First-principles data

r²SCAN+rVV10 run on rhombohedral AcI2F (R3m, No. 160) finished: volume = 33.6 Å³/atom
r²SCAN run on trigonal ScHfN (P3m1, No. 156) finished: permittivity at 633 nm (ε1) = 3.5, permittivity at 633 nm (ε2) = 12
r²SCAN+rVV10 shifted to the HSE06 gap run on triclinic RbPdI2Br6 (P1, No. 1) finished: refractive index at 589 nm (at 46° from c) = 1.94, refractive index at 589 nm (at 9° from b) = 2.21, refractive index at 589 nm (at 31° from a) = 2.83
r²SCAN run on tetragonal La2Pd4AuAl3 (P-4m2, No. 115) finished: energy of formation = -0.83 eV/atom